DFT-HSE06 run on 4H-SiC in P63mc, Cu on Si's site, on the 2b site with 4 C neighbours at a mean 1.89 Å finished: nearest-neighbor Cu-C distance (charge state +1) = 2.00 Å, off-centre displacement of the Cu atom at charge +1 = 0.01 Å, nearest-neighbor Cu-C distance (charge state 0) = 2.01 Å, off-centre displacement of the Cu atom at charge 0 = 0.01 Å, nearest-neighbor Cu-C distance (charge state -1) = 1.98 Å, off-centre displacement of the Cu atom at charge -1 = 0.06 Å